First-principles data

* AlSc (#221), bismuth diffusion by exchange with a vacancy, Bi on an Sc site next to an Sc vacancy, the lowest-energy complex having Bi shifted to Al's site, μ limits set by elemental references or spontaneous vacancies, other phases excluded: optB86b-vdW on r2SCAN geometries (remark: the same calculation in r2SCAN missed its lab check; the whole cell distorts, so it may depend on the cell's size; may not be converged with the cell's size; an upper bound; diffusion in real samples may be far faster) activation energy of diffusion with equilibrium vacancies, Sc-rich 2.04 eV, activation energy of diffusion with equilibrium vacancies, Al-rich 1.09 eV
* amorphous In-Zn-O with In:Zn = 2:1, O atom (bonded to 3 In; 1.81 Å from the defect) at interstitial H (charge +1; as a hydroxyl; nearest metals Zn at 2.4 Å, In at 2.6 Å, In at 2.8 Å, In at 2.9 Å and In at 3.0 Å): r2SCAN (remark: such values missed their lab check; a learned potential made the glass; the structure isn't a minimum in HSE06) oxygen-17 quadrupolar coupling C_Q 4.87 MHz, EFG asymmetry parameter η 0.31
* amorphous In-Ga-O with In:Ga = 1:5, O atom (bonded to 1 In and 2 Ga; to 3 Ga without the defect; 3.99 Å from the defect) at interstitial H (charge -1; as a hydroxyl; nearest metals Ga at 2.6 Å, Ga at 2.6 Å, Ga at 2.7 Å, Ga at 2.8 Å and Ga at 3.0 Å): r2SCAN (remark: such values missed their lab check; a learned potential made the glass; metals trap two of the electrons, and in HSE06 such forms are almost never as stable as charge +1; includes a lasting rearrangement of the glass) oxygen-17 quadrupolar coupling C_Q 2.45 MHz, EFG asymmetry parameter η 0.50
* VSi2 (P6222), free-standing 0.97 nm diameter [2-1-10] nanowire, 27 atoms per repeat, as V9Si18, 300 K, current along the wire: RPBE on rescaled r2SCAN geometries (remark: not checked against measurements; partly reconstructed from the ideal cut) ballistic-limit conductance (chemical potential shift Δμ = -0.2 eV) 4.43 G₀, ballistic-limit conductance (chemical potential shift Δμ = -0.1 eV) 4.15 G₀, ballistic-limit conductance (chemical potential shift Δμ = +0.1 eV) 3.66 G₀, ballistic-limit conductance (chemical potential shift Δμ = +0.2 eV) 2.90 G₀